Computed values

(111) face of silicon whose topmost atoms each carry a single hydrogen atom, surface Si atom (bonded to 3 Si, and to O of the adsorbate; 0.7 Å below the adsorbate-free surface's top heavy atom; one of 2 alike) beside reacted RuO4 (split into Ru (on Si), 2 × OH (with H from the slab, on Si) and 2 × O (on Si)), surface coverage 0.87 nm⁻²; HSE06 ΔSCF on r²SCAN+rVV10 geometries (remark: its lab check passed, but had no case like this; other products may be lower); Si 2p3/2 XPS peak position on a binding-energy scale zeroed at the adsorbate-free surface's vacuum level and calibrated with one measured line: 104.89 eV; Si 2p3/2 relative binding energy (substrate line set to zero): 0.83 eV